{"formula": "the sublimation 1/2 Mo2Cl10(s) → MoCl5(g)", "case": "molecular crystal, space group C2/m, 3 formula units per primitive cell", "xc": "rev-vdW-DF2", "remark": "this method missed its lab check on differences between like compounds; the crystal's electronic state is unsure; this functional's sublimation energies depend on the pseudopotentials", "static sublimation energy (no vibrations) [kJ/mol]": 100.3, "sublimation enthalpy at 298 K [kJ/mol]": 95.6}
{"formula": "solid Mg(C13H25N2)2 (C13H25N2 has SMILES CC(=CC(C)=NC(C)(C)C)[N-]C(C)(C)C)", "case": "P21/c phase, molecular solid, 4 formula units in each primitive cell", "xc": "rev-vdW-DF2", "remark": "this method missed its lab check on differences between like compounds; this functional's sublimation energies depend on the pseudopotentials", "static sublimation energy (no vibrations) [kJ/mol]": 148.6, "sublimation enthalpy at 298 K (estimated as the static energy minus 2RT) [kJ/mol]": 143.6, "energy to separate the crystal into unrelaxed molecules [kJ/mol]": 154.4, "energy change of a free molecule on relaxing from its shape in the crystal [kJ/mol]": -5.8}
{"formula": "the sublimation Al2(C3H7S)6(s) → Al2(C3H7S)6(g) (C3H7S has SMILES CC(C)[S-])", "case": "molecular crystal, space group P-1, 1 formula unit per primitive cell, an ordered model of a disordered crystal", "xc": "r²SCAN-D4//rev-vdW-DF2", "remark": "the same calculation in rev-vdW-DF2 missed its lab check on differences between like compounds", "static sublimation energy (no vibrations) [kJ/mol]": 146.9, "sublimation enthalpy at 298 K (estimated as the static energy minus 2RT) [kJ/mol]": 141.9, "D4 dispersion part of the static sublimation energy [kJ/mol]": 95.6}
{"formula": "sublimation 1/2 In2(dmap)2(Me)4(s) → InC7H18NO(g)", "case": "molecular solid, space group P21/c, 4 f.u. per primitive cell, ordered approximation to the disordered crystal", "xc": "rev-vdW-DF2", "remark": "this method missed its lab check on differences between like compounds; this functional's sublimation energies depend on the pseudopotentials", "static sublimation energy (no vibrations) [kJ/mol]": 129.9, "sublimation enthalpy at 298 K (estimated as the static energy minus 2RT) [kJ/mol]": 124.9}
{"formula": "solid Ga(iPr-amd)2Cl", "case": "molecular crystal, space group C2/c, 2 formula units per primitive cell", "xc": "rev-vdW-DF2", "remark": "this method missed its lab check on differences between like compounds; this functional's sublimation energies depend on the pseudopotentials", "static sublimation energy (no vibrations) [kJ/mol]": 145.0, "sublimation enthalpy at 298 K (estimated as the static energy minus 2RT) [kJ/mol]": 140.0, "energy to separate the crystal into unrelaxed molecules [kJ/mol]": 154.6, "energy change of a free molecule on relaxing from its shape in the crystal [kJ/mol]": -9.6}
{"formula": "solid Ti(C12H20N)(C7H7) (C12H20N has SMILES CC(C)(C)c1ccc(C(C)(C)C)[n-]1, C7H7 has SMILES C1=CC=C[CH-]C=C1)", "case": "molecular solid in P21/c, primitive cell of 4 formula units, assumed to pack like the corresponding zirconium compound", "xc": "rev-vdW-DF2", "remark": "this method missed its lab check on differences between like compounds; this functional's sublimation energies depend on the pseudopotentials", "static sublimation energy (no vibrations) [kJ/mol]": 119.9, "sublimation enthalpy at 298 K (estimated as the static energy minus 2RT) [kJ/mol]": 115.0, "energy to separate the crystal into unrelaxed molecules [kJ/mol]": 121.4, "energy change of a free molecule on relaxing from its shape in the crystal [kJ/mol]": -1.4}
{"formula": "solid Ni(C12H28NP2Se)2 (C12H28NP2Se has SMILES CC(C)P(N=P([Se-])(C(C)C)C(C)C)C(C)C)", "case": "P21/c phase, molecular solid, 2 formula units in each primitive cell", "xc": "PBE0-D4//rev-vdW-DF2", "remark": "the same calculation in rev-vdW-DF2 missed its lab check on differences between like compounds", "static sublimation energy (no vibrations) [kJ/mol]": 164.7, "sublimation enthalpy at 298 K [kJ/mol]": 162.1, "D4 dispersion part of the static sublimation energy [kJ/mol]": 196.0}
{"formula": "sublimation 1/2 Zn2(C7H12NS2)4(s) → ZnC14H24N2S4(g) (C7H12NS2 has SMILES S=C([S-])N1CCCCCC1)", "case": "P21/c phase, molecular solid, 2 formula units in each primitive cell", "xc": "r²SCAN+rVV10//rev-vdW-DF2", "remark": "the same calculation in rev-vdW-DF2 missed its lab check on differences between like compounds", "static sublimation energy (no vibrations) [kJ/mol]": 186.1, "sublimation enthalpy at 298 K (estimated as the static energy minus 2RT) [kJ/mol]": 181.1}
{"formula": "solid C3H9Cl3N2Si (SMILES CN(C)N(C)[Si](Cl)(Cl)Cl)", "case": "P21/c phase, molecular solid, 4 formula units in each primitive cell", "xc": "r²SCAN+rVV10//rev-vdW-DF2", "remark": "the same calculation in rev-vdW-DF2 missed its lab check on differences between like compounds", "static sublimation energy (no vibrations) [kJ/mol]": 82.9, "sublimation enthalpy at 298 K [kJ/mol]": 77.8}
{"formula": "solid Zr(C14H24N)(C7H7) (C14H24N has SMILES Cc1c(C(C)(C)C)[n-]c(C(C)(C)C)c1C, C7H7 has SMILES C1=CC=C[CH-]C=C1)", "case": "molecular P212121 phase with a 4-formula-unit primitive cell", "xc": "r²SCAN+rVV10//rev-vdW-DF2", "remark": "the same calculation in rev-vdW-DF2 missed its lab check on differences between like compounds", "static sublimation energy (no vibrations) [kJ/mol]": 132.1, "sublimation enthalpy at 298 K (estimated as the static energy minus 2RT) [kJ/mol]": 127.2}
{"formula": "solid Ru(C11H16)(acac)2 (C11H16 has SMILES CC1=CCC2CC1CC=C2C)", "case": "molecular crystal, space group C2/c, 4 formula units per primitive cell", "xc": "r²SCAN+rVV10//rev-vdW-DF2", "remark": "the same calculation in rev-vdW-DF2 missed its lab check on differences between like compounds", "static sublimation energy (no vibrations) [kJ/mol]": 135.2, "sublimation enthalpy at 298 K (estimated as the static energy minus 2RT) [kJ/mol]": 130.2}
{"formula": "solid Hf(C5H4SiMe3)(C7H7) (C5H4SiMe3 has SMILES C[Si](C)(C)c1cc[cH-]c1, C7H7 has SMILES C1=CC=C[CH-]C=C1)", "case": "molecular solid in P21/c, primitive cell of 4 formula units, assumed to pack like the corresponding zirconium compound", "xc": "PBE0-D4//rev-vdW-DF2", "remark": "the same calculation in rev-vdW-DF2 missed its lab check on differences between like compounds", "static sublimation energy (no vibrations) [kJ/mol]": 101.8, "sublimation enthalpy at 298 K [kJ/mol]": 96.2, "D4 dispersion part of the static sublimation energy [kJ/mol]": 109.6}
{"formula": "solid Al(OtBu)3(C2H7N) (C2H7N has SMILES CNC)", "case": "molecular crystal, P21/c, Z = 4 per primitive cell, hypothetical packing taken from the Ga analogue, ordered model of a disordered structure", "xc": "r²SCAN+rVV10//rev-vdW-DF2", "remark": "the same calculation in rev-vdW-DF2 missed its lab check on differences between like compounds", "static sublimation energy (no vibrations) [kJ/mol]": 121.3, "sublimation enthalpy at 298 K (estimated as the static energy minus 2RT) [kJ/mol]": 116.3}
{"formula": "solid C17H45GeN3Si4 (SMILES CC(C)(C)C1=[N+]([Si](C)(C)C)[Ge-]([N]([Si](C)(C)C)[Si](C)(C)C)[N]1[Si](C)(C)C)", "case": "molecular crystal, space group P21/c, 4 formula units per primitive cell", "xc": "rev-vdW-DF2", "remark": "this method missed its lab check on differences between like compounds; this functional's sublimation energies depend on the pseudopotentials", "static sublimation energy (no vibrations) [kJ/mol]": 135.1, "sublimation enthalpy at 298 K (estimated as the static energy minus 2RT) [kJ/mol]": 130.2, "energy to separate the crystal into unrelaxed molecules [kJ/mol]": 140.6, "energy change of a free molecule on relaxing from its shape in the crystal [kJ/mol]": -5.5}
{"formula": "solid Cu(C7H12NS2)2 (C7H12NS2 has SMILES S=C([S-])N1CCCCCC1)", "case": "P21/c phase, molecular solid, 2 formula units in each primitive cell", "xc": "PBE0-D4//rev-vdW-DF2", "remark": "the same calculation in rev-vdW-DF2 missed its lab check on differences between like compounds", "static sublimation energy (no vibrations) [kJ/mol]": 169.9, "sublimation enthalpy at 298 K (estimated as the static energy minus 2RT) [kJ/mol]": 165.0, "D4 dispersion part of the static sublimation energy [kJ/mol]": 183.2}
{"formula": "sublimation Ti2(C10H15N)2(NMe2)4(s) → Ti2(C10H15N)2(NMe2)4(g) (C10H15N has SMILES [N-2]C12CC3CC(CC(C3)C1)C2)", "case": "P21/c phase, molecular solid, 2 formula units in each primitive cell", "xc": "PBE0-D4//rev-vdW-DF2", "remark": "the same calculation in rev-vdW-DF2 missed its lab check on differences between like compounds", "static sublimation energy (no vibrations) [kJ/mol]": 143.0, "sublimation enthalpy at 298 K (estimated as the static energy minus 2RT) [kJ/mol]": 138.1, "D4 dispersion part of the static sublimation energy [kJ/mol]": 168.8}
{"formula": "solid Hf(C6H6NO)2(NMe2)2 (C6H6NO has SMILES Cc1cccc([O-])n1)", "case": "molecular crystal, space group P-1, 2 formula units per primitive cell, hypothetical packing copied from the Ti analogue", "xc": "rev-vdW-DF2", "remark": "this method missed its lab check on differences between like compounds; this functional's sublimation energies depend on the pseudopotentials", "static sublimation energy (no vibrations) [kJ/mol]": 132.4, "sublimation enthalpy at 298 K (estimated as the static energy minus 2RT) [kJ/mol]": 127.4, "energy to separate the crystal into unrelaxed molecules [kJ/mol]": 138.9, "energy change of a free molecule on relaxing from its shape in the crystal [kJ/mol]": -6.5}
{"formula": "Si2I6 in solid form", "case": "molecular solid crystallizing in Pnma with 4 formula units in the primitive cell", "xc": "rev-vdW-DF2", "remark": "this method missed its lab check on differences between like compounds; this functional's sublimation energies depend on the pseudopotentials", "static sublimation energy (no vibrations) [kJ/mol]": 120.9, "sublimation enthalpy at 298 K [kJ/mol]": 116.0, "energy to separate the crystal into unrelaxed molecules [kJ/mol]": 121.8, "energy change of a free molecule on relaxing from its shape in the crystal [kJ/mol]": -0.9}
{"formula": "sublimation 1/2 Rh2(C3H3N2)2(CO)4(s) → RhC5H3N2O2(g) (C3H3N2 has SMILES c1cn[n-]c1)", "case": "molecular solid crystallizing in Pnma with 4 formula units in the primitive cell", "xc": "PBE0-D4//rev-vdW-DF2", "remark": "the same calculation in rev-vdW-DF2 missed its lab check on differences between like compounds", "static sublimation energy (no vibrations) [kJ/mol]": 179.0, "sublimation enthalpy at 298 K (estimated as the static energy minus 2RT) [kJ/mol]": 174.1}
{"formula": "solid Co2(C8H12O)(CO)6 (C8H12O has SMILES C#CC1(O)CCCCC1)", "case": "P-1 phase, molecular solid, 4 formula units in each primitive cell", "xc": "rev-vdW-DF2", "remark": "this method missed its lab check on differences between like compounds; this functional's sublimation energies depend on the pseudopotentials", "static sublimation energy (no vibrations) [kJ/mol]": 114.3, "sublimation enthalpy at 298 K (estimated as the static energy minus 2RT) [kJ/mol]": 109.4, "energy to separate the crystal into unrelaxed molecules [kJ/mol]": 119.8, "energy change of a free molecule on relaxing from its shape in the crystal [kJ/mol]": -5.5}
{"formula": "Hf(NO3)4 in solid form", "case": "molecular solid in P21/c, primitive cell of 4 formula units, assumed to pack like the corresponding titanium compound", "xc": "PBE0-D4//rev-vdW-DF2", "remark": "the same calculation in rev-vdW-DF2 missed its lab check on differences between like compounds", "static sublimation energy (no vibrations) [kJ/mol]": 72.7, "sublimation enthalpy at 298 K [kJ/mol]": 67.3, "D4 dispersion part of the static sublimation energy [kJ/mol]": 76.2}
{"formula": "solid Ti(C16H22N2Si)(NMe2)2 (C16H22N2Si has SMILES Cc1c(C)c(C)[c-]([Si](C)(C)[N-]c2ccccn2)c1C)", "case": "P21/c phase, molecular solid, 4 formula units in each primitive cell", "xc": "PBE0-D4//rev-vdW-DF2", "remark": "the same calculation in rev-vdW-DF2 missed its lab check on differences between like compounds", "static sublimation energy (no vibrations) [kJ/mol]": 119.9, "sublimation enthalpy at 298 K (estimated as the static energy minus 2RT) [kJ/mol]": 114.9, "D4 dispersion part of the static sublimation energy [kJ/mol]": 135.5}
{"formula": "sublimation of 2 AlCl3(s) to Al2Cl6(g)", "case": "structure: layered, space group: C2/m, formula units per primitive cell: 2", "xc": "PBE0-D4//rev-vdW-DF2", "remark": "the same calculation in rev-vdW-DF2 missed its lab check on differences between like compounds", "static sublimation energy (no vibrations) [kJ/mol]": 137.2, "sublimation enthalpy at 298 K [kJ/mol]": 133.4}
{"formula": "solid Al(C5H7O3)3 (C5H7O3 has SMILES COC(=O)C=C(C)[O-])", "case": "molecular crystal, space group P-1, 2 formula units per primitive cell", "xc": "r²SCAN+rVV10//rev-vdW-DF2", "remark": "the same calculation in rev-vdW-DF2 missed its lab check on differences between like compounds", "static sublimation energy (no vibrations) [kJ/mol]": 150.4, "sublimation enthalpy at 298 K [kJ/mol]": 145.4}
{"formula": "solid Sc(C5Me5)2(allyl)", "case": "molecular crystal, space group I-4, 4 formula units per primitive cell, hypothetical packing copied from the Lu analogue", "xc": "PBE0-D4//rev-vdW-DF2", "remark": "the same calculation in rev-vdW-DF2 missed its lab check on differences between like compounds", "static sublimation energy (no vibrations) [kJ/mol]": 105.1, "sublimation enthalpy at 298 K (estimated as the static energy minus 2RT) [kJ/mol]": 100.1, "D4 dispersion part of the static sublimation energy [kJ/mol]": 121.3}
{"formula": "solid Zn(C10H18NO)2 (C10H18NO has SMILES CCC(CC)N=C(C)C=C(C)[O-])", "case": "P21/c phase, molecular solid, 4 formula units in each primitive cell", "xc": "r²SCAN+rVV10//rev-vdW-DF2", "remark": "the same calculation in rev-vdW-DF2 missed its lab check on differences between like compounds", "static sublimation energy (no vibrations) [kJ/mol]": 144.0, "sublimation enthalpy at 298 K (estimated as the static energy minus 2RT) [kJ/mol]": 139.1}
{"formula": "sublimation Zn4(OtBu)4(Et)4(s) → Zn4(OtBu)4(Et)4(g)", "case": "molecular solid, space group P-1, 2 f.u. per primitive cell, ordered approximation to the disordered crystal", "xc": "rev-vdW-DF2", "remark": "this method missed its lab check on differences between like compounds; this functional's sublimation energies depend on the pseudopotentials", "static sublimation energy (no vibrations) [kJ/mol]": 145.6, "sublimation enthalpy at 298 K (estimated as the static energy minus 2RT) [kJ/mol]": 140.7, "energy to separate the crystal into unrelaxed molecules [kJ/mol]": 152.1, "energy change of a free molecule on relaxing from its shape in the crystal [kJ/mol]": -6.5}
{"formula": "solid Ga(hfac)3", "case": "molecular solid in P21/c, primitive cell of 4 formula units, assumed to pack like the corresponding chromium compound", "xc": "r²SCAN+rVV10//rev-vdW-DF2", "remark": "the same calculation in rev-vdW-DF2 missed its lab check on differences between like compounds", "static sublimation energy (no vibrations) [kJ/mol]": 157.0, "sublimation enthalpy at 298 K [kJ/mol]": 151.4}
{"formula": "solid Co(C6H10)(C5H5) (C6H10 has SMILES C=C(C)C(=C)C)", "case": "P21/c phase, molecular solid, 4 formula units in each primitive cell", "xc": "rev-vdW-DF2", "remark": "this method missed its lab check on differences between like compounds; this functional's sublimation energies depend on the pseudopotentials", "static sublimation energy (no vibrations) [kJ/mol]": 88.8, "sublimation enthalpy at 298 K [kJ/mol]": 82.7, "energy to separate the crystal into unrelaxed molecules [kJ/mol]": 90.1, "energy change of a free molecule on relaxing from its shape in the crystal [kJ/mol]": -1.3}
{"formula": "the sublimation 1/2 Al2(C6H11O)2Cl4(s) → AlC6Cl2H11O(g) (C6H11O has SMILES [O-]C1CCCCC1)", "case": "molecular crystal, space group P-1, 1 formula unit per primitive cell", "xc": "r²SCAN+rVV10//rev-vdW-DF2", "remark": "the same calculation in rev-vdW-DF2 missed its lab check on differences between like compounds", "static sublimation energy (no vibrations) [kJ/mol]": 236.9, "sublimation enthalpy at 298 K [kJ/mol]": 231.4}
{"formula": "solid Al(C4H11N)(Me)Cl2 (C4H11N has SMILES CC(C)(C)N)", "case": "molecular crystal, space group P212121, 4 formula units per primitive cell", "xc": "PBE0-D4//rev-vdW-DF2", "remark": "the same calculation in rev-vdW-DF2 missed its lab check on differences between like compounds", "static sublimation energy (no vibrations) [kJ/mol]": 105.7, "sublimation enthalpy at 298 K [kJ/mol]": 100.7, "D4 dispersion part of the static sublimation energy [kJ/mol]": 76.5}
{"formula": "the sublimation 1/2 Al2(C6H14NO)2(Me)4(s) → AlC8H20NO(g) (C6H14NO has SMILES CNCC(C)(C)C[O-])", "case": "molecular crystal, space group P21/c, 2 formula units per primitive cell", "xc": "PBE0-D4//rev-vdW-DF2", "remark": "the same calculation in rev-vdW-DF2 missed its lab check on differences between like compounds", "static sublimation energy (no vibrations) [kJ/mol]": 121.2, "sublimation enthalpy at 298 K (estimated as the static energy minus 2RT) [kJ/mol]": 116.3}